MgPtTe in F-43m, no. 216 was studied in v2-sregTM, where its N(E) within ~0.2 eV of E_F equals 0.158 states/eV per atom and its ⟨v_F⟩ equals 6.117 10⁵ m/s. Within GGA-PBEsol, KLiNb2O6 in R3, no. 146 is found to have a CBM effective mass of 0.99 mₑ.